DFT results

Calculations on an O atom (bonded to 4 In at 2.12 to 2.22 Å; 7.4 Å into the bixbyite In2O3 from the interface) in a stack of amorphous-Al2O3/bixbyite-In2O3(001) stack with PBEsol ΔSCF on HSE06 geometries (remark: atoms' shifts narrowly missed their lab check; one small model of the interface) yield a core-level O 1s binding-energy shift (relative to the mean line inside the bixbyite In2O3) of 0.04 eV, an initial-state part of the O 1s shift (relative to the mean line inside the bixbyite In2O3) of 0.04 eV and a final-state (screening) part of the O 1s shift (relative to the mean line inside the bixbyite In2O3) of 0.00 eV.

With PBE0-D3(BJ)//ωB97X-D3(BJ), we obtain for gaseous As(OMe) (name: methoxoarsenic) (remark: the singlet is spin-contaminated, so the true gap is probably about twice this) an E(singlet) − E(triplet) of 0.29 eV.

Calculations on an O atom (neighbours Ga at 1.85 Å (which has 4 O), Ga at 1.86 Å (5 O), In at 2.23 Å (6 O)) in amorphous multicomponent oxide with In, Ga and Zn cations in a mole ratio of 1:2:1 (defect-free, quenched sample 1, 1 eV broadening, energy scale calibrated to ZnO's measured peak) with LAK with a full core hole on r²SCAN geometries (remark: such values missed their lab check; a learned potential made the glass) yield a X-ray absorption onset E_onset at the O K edge (0.25 Mb criterion) of 532.10 eV, a center of mass of the O K-edge XAS spectrum between 528 and 548 eV of 538.50 eV, a location of the 1st of 2 maxima in the O K-edge absorption cross-section of 533.5 eV and an absorption peak position E_peak at the O K edge (peak 2 of 2) of 537.3 eV.

Calculations on gaseous SiH3O (name: siloxy radical) with binary-encounter-Bethe (BEB) theory on Hartree-Fock orbitals with an ωB97M-V threshold (remark: not checked against measurements) yield a k_ion (Maxwellian electrons, kBT = 2 eV) of 5.2e-17 m³/s, a k_ion (Maxwellian electrons, kBT = 3 eV) of 6e-16 m³/s, a k_ion (Maxwellian electrons, kBT = 5 eV) of 5.1e-15 m³/s and a k_ion (Maxwellian electrons, kBT = 10 eV) of 3.1e-14 m³/s.